Calculated properties

According to HSEsol, a sheet of GaTe (two layers, parallel, Te over a hollow) has a theoretical smallest direct gap of 1.883 eV.

According to DFT-PBE, La2Te2BrCl (P21/c) ((2,2) superlattice) has an electron effective mass of 0.55 electron masses.

At the LDA (VWN) level, a sheet of HfSe2 shows a theoretical band gap of 0.40 eV.

At the DFT-PBE level, NbTaZr2C2N2 (Pc) ((2,2) superlattice) (remark: doubtful: it includes the strain energy of another functional's geometry) shows a formation energy of -1.14 eV per atom.

According to LDA+U, a sheet of Cr2Se2Te (two layers, turned 180°, Te over Cr) has a magnetic moment of 1.25 μB per atom.

According to PBE+D3(BJ), an ultrathin sheet of BiAsSe2Te has a formation energy of -0.15 eV per atom.

According to HSE06@PBE, an ultrathin sheet of Bi2Se2Te has an electron affinity of 4.49 eV.

At the PET-MAD-S 1.6+D3(BJ) (machine-learned potential) level, Zn2GeSe2S2 (P-42m) ((2,2) superlattice) shows a formation energy of -0.71 eV per atom.